Calculated properties

Formula, Space group, Case, Functional, Remark, Result
Al₂Ga₂InAs₅, "R3m, rhombohedral", -, DFT (PBE), doubtful: the gap is so narrow that the bands may be inverted, electron effective mass 0.03 m_e
Ga₄AsP₃, "P-43m, cubic", -, PBE+D3, -, shear modulus (Hill average) 49.52 GPa; Young's modulus (Hill average) 122.6 GPa; energy of mixing from GaAs and GaP in the F-43m structure 5.845 meV/atom; Poisson's ratio (Hill average) 0.238; Vickers hardness (empirical estimate) 7.477 GPa; longitudinal speed of sound in a polycrystal 5.779 km/s
Bi₂Sb₄Te₆Se₃, -, ultrathin sheet, DFT (r2SCAN), -, mean distance to the nearest neighbour 2.937 Å; height between the outermost atoms 7.496 Å; lattice constant a 4.247 Å; lattice constant b 22.13 Å; mean distance from Te to its 3 nearest neighbours 3.053 Å; mean distance from Se to its 3 nearest neighbours 2.918 Å
ZnNaAs, "P4/nmm, tetragonal", "(1 0 0) slab, thickness t = 4.1 Å", vdW-DF-cx, -, ionization potential 3.15 eV